First-principles data

Within r2SCAN+D3(BJ), monoclinic Ti$_{2}$SSe$_{2}$Te (Pm) is found to have an average bond length from Ti to its 6 closest atoms of 2.590 Å.